Computed values

compound  space group  system  method  remark  energy relative to the FM-initialized state [meV per Mn atom]
Na₂MnTeO₆  R3  ferromagnetic (101̄1) sheets with alternating magnetization  TM  doubtful: it includes the strain energy of another functional's geometry  -0.36